Calculated properties

We ran DFT-HSE06 on CdBeTeSe (space group R3m) and found that its average volume per atom is 25.5 Å³/atom. When LuZrCdTl5 (space group P4/mmm) is calculated with DFT-r2SCAN, the average volume per atom is 24.4 Å³/atom.